Calculated properties

r2SCAN+rVV10//rev-vdW-DF2 run on the reaction COOH* → CO* + OH* on Al-terminated Al3Ta(110) (remark: the same calculation in rev-vdW-DF2 missed its lab check) finished: activation barrier from the adsorbed reactant = 0.64 eV
PBEsol on r2SCAN geometries run on cobalt disilicide (Fm-3m), Li dissolved, element-rich limits at μ_i = μ_i(pure element) or where a vacancy formation energy reaches zero, other compounds neglected (remark: not checked against measurements) finished: equilibrium activation energy of diffusion as an interstitial, from its most stable site (Co-rich) = 2.60 eV, equilibrium activation energy of diffusion as an interstitial, from its most stable site (Si-rich) = 2.60 eV
PBE0-D3(BJ) on r2SCAN+rVV10 geometries run on Hf2Si2O5N2 glass, reaction Hf-O + HF → Hf-F + H-O of one molecule with one Hf-O bond, one 2.04 Å Hf-O bond singled out for a low TS, attacked Hf center bearing 2 N and 3 O, outgoing O attached to 3 Hf with its other bonds 100° and 143° from the one that breaks (remark: barely checked against measurements; a learned potential made the glass; probably about 0.2 eV too low, to judge by coupled cluster on molecules; the search is unsure in glasses with a metal; the attacked bond doesn't fully break) finished: transition-state energy (relative to the free gas and the empty glass) = -0.63 eV, activation barrier (from the molecule's lowest state beside the bond) = 0.12 eV
RPBE run on Pt2Mo (Immm) (remark: not checked against measurements; the lattice has imaginary phonons at 295 K in one or more functionals) finished: product ρλ of resistivity and mean free path (constant mean free path, along a) = 5.20 ×10⁻¹⁶ Ω m², product ρλ of resistivity and mean free path (constant mean free path, along b) = 10.9 ×10⁻¹⁶ Ω m², product ρλ of resistivity and mean free path (constant mean free path, along c) = 15.4 ×10⁻¹⁶ Ω m², product ρλ of resistivity and mean free path (constant mean free path, averaged over directions) = 8.59 ×10⁻¹⁶ Ω m²
rev-vdW-DF2//r2SCAN+rVV10 run on initially pristine α-Al2O3(0001) after substitution of 2 F for each of 0.7 O atoms per nm², reaction O(surface) + F2(g) → 2 F(surface) + 1/2 O2(g), cell area 1.37 nm² (remark: not checked against measurements) finished: mean reaction energy (from zero up to this coverage) = -5.47 eV
r2SCAN+rVV10 run on a 3-atom Cu cluster on Pt(111), lowest flat-lying form (remark: the program warned about an electronic state) finished: shortest Cu-Cu distance within the cluster = 2.51 Å, shortest distance to a surface Pt atom = 2.49 Å, net Bader charge on the cluster = 0.81 e, net Hirshfeld spin moment on the cluster = 0.0 μB, adhesion energy against the free cluster frozen in this shape (positive if bound) = 8.05 eV
r2SCAN+rVV10 run on amorphous SiO2 surface with 4.1 OH groups per square nanometer, reaction O-H* + SiH2(NEt2)2 → O-SiH(NEt2)2* + H2 (first ligand exchange), simulation cell of area 1.45 nm² (remark: not checked against measurements; one patch of a glass that a learned potential made) finished: adsorption energy before reaction (negative if bound) = -1.21 eV, reaction energy (from the separated reactants to the separated products) = -2.00 eV, reaction energy (from the separated reactants to the separated products, at the best site found) = -2.07 eV, reaction energy (from the separated reactants to the adsorbed products, before desorption) = -2.06 eV, desorption energy of the gaseous product = 0.06 eV
r2SCAN+rVV10 run on rutile TiO2 codoped with 2 Sc_Ti and 1 W_Ti per 8 f.u., minimum-energy arrangement among those tried, cell and ions relaxed to zero stress, Imm2, a ≤ b along the undistorted rutile axes (remark: not checked against measurements; undoped rutile TiO2 comes out much too soft; includes local shifts around the defects) finished: mean polar displacement of Ti along a = 0.014 Å, mean polar displacement of Ti along b = 0.014 Å, mean polar displacement of Ti along c = 0.000 Å
r2SCAN ΔSCF on r2SCAN+rVV10 geometries run on bare m-HfO2(-111) surface, B atom (bonded to 3 Cl, and to O of the surface) of intact adsorbed BCl3, at a coverage of 0.76/nm² (remark: not checked against measurements) finished: core-level B 1s binding-energy shift (relative to B bonded to 3 Cl in gaseous BCl3) = -2.09 eV, initial-state part of the B 1s shift (relative to B bonded to 3 Cl in gaseous BCl3) = -0.76 eV, final-state (screening) part of the B 1s shift (relative to B bonded to 3 Cl in gaseous BCl3) = -1.33 eV
r2SCAN-D4//ωB97X-D3(BJ) run on the gas-phase dissociation HfCl2Br2 → HfCl2Br + Br (remark: not checked against measurements) finished: bond dissociation energy at 0 K = 4.57 eV
scalar-relativistic r2SCAN run on pair of neutral Ar and Zr atoms in vacuum, lowest-energy electronic state found finished: highest occupied orbital energy (0.25 Å apart) = -4.79 eV, highest occupied orbital energy (0.3 Å apart) = -4.35 eV, highest occupied orbital energy (0.35 Å apart) = -3.93 eV, highest occupied orbital energy (0.4 Å apart) = -3.66 eV, highest occupied orbital energy (0.45 Å apart) = -3.56 eV, highest occupied orbital energy (0.5 Å apart) = -3.59 eV
r2SCAN+rVV10//rev-vdW-DF2 run on an adlayer of CN on Al/Sc-terminated Al3Sc(111), 1.16 nm² cell (remark: not checked against measurements; lies above a mixture of thinner and denser layers in rev-vdW-DF2) finished: mean formation energy per adsorbate (3.4 per nm², against CH4(g), NH3(g) and H2(g)) = 2.39 eV
r²SCAN run on non-crystalline In-Zn oxide of metal composition In:Zn = 1:3, O atom (bonded to 1 In and 3 Zn; 2.48 Å from the defect) at an O vacancy holding one H (charge -1; as H on metal; the missing O was bonded to 1 In and 3 Zn; nearest metals Zn at 1.9 Å, Zn at 2.0 Å, Zn at 2.1 Å, In at 2.1 Å and Zn at 3.0 Å) (remark: not checked against measurements; a learned potential made the glass; it may ionize in a larger cell; metals trap two of the electrons, and in HSE06 such forms are almost never as stable as charge +1; without the cell's charged background, about 0.2 eV higher per unit of positive charge; with the core hole its sign may differ) finished: initial-state O 1s binding-energy shift (relative to its element's mean in the defect-free film) = 0.47 eV, initial-state O 1s binding-energy shift (relative to the same atom without the defect) = 0.18 eV
ωB97M-V//ωB97X-D3(BJ) run on prereaction complex for the ligand exchange MoF6(g) + SiH3N(CH3)2(g) → Mo(N(CH3)2)F5(g) + SiH3F(g), spin singlet (remark: not checked against measurements) finished: enthalpy at 298 K relative to the separated reactants = -40.0 kJ/mol
PBEsol run on perovskite SrTiO3 with 4 Ca for Sr in 8 formula units, one quasi-random cell, (110) film at +2% biaxial strain, space group P1 (remark: not checked against measurements; the perovskite cell's tilts and polarity may come from its cation order; for one orientation of the dopants) finished: strain energy relative to the stress-free cell = 54.6 meV per formula unit
HSE06 run on a-InGaZnO (In:Ga:Zn = 1:3:2) with one O atom replaced by Cl, E_F = E_CBM, chemical potentials from ½Cl2 and ½O2, O site with bonds of 1.79 Å to Ga, 1.94 and 2.10 Å to Zn and 2.41 Å to In before substitution (remark: a learned potential made the glass; not checked against measurements; one site in one model) finished: formation energy (charge +1) = 2.56 eV
PBE0-D3(BJ)//ωB97X-D3(BJ) run on gaseous Si(nPr)(OMe)3, name: trimethoxy(propyl)silane (remark: not checked against measurements) finished: vertical ionization energy = 9.48 eV, adiabatic ionization energy = 8.74 eV
transition-state theory on HSE06-D3(BJ)//r2SCAN+rVV10 run on otherwise H-saturated Si(001)(2×1), reaction SiCl4(g) → SiCl3* + Cl* (dissociative adsorption) at the two atoms of one dimer (bare Ge and bare Ge), surface supercell of 2.36 nm² (remark: r2SCAN+rVV10 missed its lab check on barriers) finished: log10 of the rate constant of crossing the barrier in s⁻¹ (from the adsorbed state, 800 °C) = 9.5, log10 of the rate constant of crossing the barrier in s⁻¹ (from the adsorbed state, 1000 °C) = 9.9
DD-PBE0 on HSE06 geometries run on wurtzite gallium nitride (P63mc), H_i-Fe_Ga, charge 0, spin 2, about Cs symmetry, nucleus: Ga with 4 N at 1.92 to 1.96 Å, 3.4 Å from the atom with the most spin (remark: the isotropic part lacks core polarization) finished: isotropic ⁶⁹Ga hyperfine coupling a = 12.5 MHz, axial ⁶⁹Ga hyperfine coupling b (A∥ = a + 2b) = 1.20 MHz
r2SCAN+rVV10 run on one Au atom on free-standing pristine monolayer 1H-MoS2, at 2% biaxial tension, where it lands finished: Bader charge of Au = -0.05 e, Hirshfeld moment of Au = 0.63 μB, net spin moment = 1 μB, shortest Au-S distance = 2.30 Å
DD-r2SCAN run on beta-silicon nitride, Fe_Si, spin-polarized, total moment 5 μB at charge state -1 and 4 μB at charge state -2 finished: mass-weighted displacement ΔQ between the charge states (-1/-2) = 0.74 amu^½ Å, largest displacement of an atom between the charge states (-1/-2) = 0.07 Å
r²SCAN run on amorphous mixed oxide of indium, gallium and zinc in the atomic proportions 10:1:1, In atom (bonded to 5 O; 2.57 Å from the defect) at interstitial H (charge -1; as a hydroxyl; nearest metals Zn at 2.3 Å, Ga at 2.4 Å, In at 2.6 Å, In at 2.6 Å and In at 2.9 Å) (remark: such values missed their lab check, which had only other elements; a learned potential made the glass; it may ionize in a larger cell; metals trap two of the electrons, and in HSE06 such forms are almost never as stable as charge +1; includes a lasting rearrangement of the glass) finished: quadrupole coupling C_Q of ¹¹⁵In = 278 MHz, field-gradient asymmetry η = 0.88
B2GP-PLYP-D3(BJ)//ωB97X-D3(BJ) run on gas-phase negative ion formation via e⁻ + CoCl2(NH3) → CoCl(NH3)⁻ + Cl (remark: not checked against measurements; a ground state's spin is unsure) finished: thermochemical threshold energy at 0 K = 3.14 eV
a collision-limit estimate on r2SCAN-D4//PBE0-D3(BJ) run on the gas-phase reaction Ti(C5Me5)(NEt2)3 → Ti(C5Me5)(NEt2)2 + NEt2 (remark: not checked against measurements) finished: log10 of an upper bound on the high-pressure rate constant in s⁻¹ (200 °C) = -3.8, log10 of an upper bound on the high-pressure rate constant in s⁻¹ (300 °C) = 0.7, log10 of an upper bound on the high-pressure rate constant in s⁻¹ (400 °C) = 3.8